DFT (PBEsol) predicts that a neutral Al vacancy (3-fold site) in Ba4CaAl5Sn (P-6m2) (33-atom cell, from the pure elements) has a defect formation enthalpy ΔHf of 1.1 eV.